{"formula": "HfZrO4", "sg": "P21", "case": "Gd on Zr's site, an ordered alloy", "xc": "r²SCAN", "unpaired electron count excluding 4f shells at charge +1": 0.0, "unpaired electron count excluding 4f shells at charge 0": 1, "unpaired electron count excluding 4f shells at charge -1": 0.0}